First-principles data

GW (G0W0 from r²SCAN) run on Mg3CaSe4 (space group Cm), under an applied pressure of 1 GPa finished: theoretical smallest direct gap = 3.407 eV
PBEsol run on KAsF6 (potassium hexafluoroarsenate(V)) (space group R-3) finished: C33 = 11.32 GPa, C44 = 6.66 GPa, VRH Poisson's ratio = 0.148, longitudinal wave velocity of the polycrystalline aggregate = 1.610 km/s, transverse sound velocity v_t of the polycrystalline aggregate = 1.035 km/s, θ_D from the mean sound velocity = 131.3 K
LDA run on Ga6Se5S (space group Cm) finished: average volume per atom = 23 A^3/atom
r2SCAN run on Ga3In2N3As2 (space group R3m) finished: average volume per atom = 17 A^3/atom
r²SCAN+D4 run on TlK2AsI6 (space group R3) finished: theoretical smallest direct gap = 1.499 eV
PBEsol run on Si2Ge3 (space group C2/m) finished: lowest optical-branch frequency at the BZ center (negative for an imaginary mode) = 73.19 cm^-1, average lattice thermal conductivity at 300 K = 36.08 W/mK, average κ_L at 300 K (isotopically pure) = 39.53 W/mK
HSE06 run on HgTe (space group P42/mnm), +1% biaxial strain in the (001) plane finished: theoretical E_g = 0.0 eV [observed: unstrained HgTe (F-43m): band gap = 0.0 eV (300 K)]
rVV10 run on Zr3PtS4Se4 (space group P3m1) (remark: doubtful: the cell and its end members may not have kept one structure) finished: energy of mixing ΔE_mix (reference states: PtSSe and ZrSSe, both in space group P3m1) = 69.94 meV per atom
GFN1-xTB (tight binding) run on InGa3P4 (space group P3m1) (remark: without LO-TO splitting) finished: highest Γ-point phonon frequency = 364 cm^-1
MS2 run on PdTi2N (space group P6_3/mmc) finished: average volume per atom = 13 A^3/atom
PBEsol run on BiRh4Zr4Sb3 (space group P-43m) finished: average volume per atom = 21 A^3/atom
AM05 run on Al2GaFe3 (space group P4/mmm), (001)-plane biaxial strain: -1.2% finished: DOS near E_F (about ±0.2 eV) = 1.098 states/eV per atom, spin polarization near the Fermi level = -70.68 %, largest atomic spin magnetic moment = 0.773 μB, ΔE vs. the undeformed cell = -2.583 meV per atom, mean in-plane stress σ_∥ (positive = tensile) = -3.616 GPa